First-principles data

2H-copper gallium oxide, point defect V<sub>Cu</sub><sup>0</sup>, supercell of 32 atoms / DFT (r2SCAN) / mean radial shift ⟨Δr⟩ of the defect's first neighbours (negative if inward) 0.047 Å / maximum atomic displacement in the host lattice 0.047 Å
Cu<sub>2</sub>AgLi<sub>3</sub>P<sub>2</sub>S<sub>8</sub> in C2, #5 / hybrid DFT (HSE06) / density 3.099 g/cm3 / mean distance to the closest neighbouring atom 2.189 Å / unit-cell edge length a 7.773 Å / lattice constant b 10.04 Å / unit-cell edge length c 7.887 Å / β (conventional cell) 90.21 degrees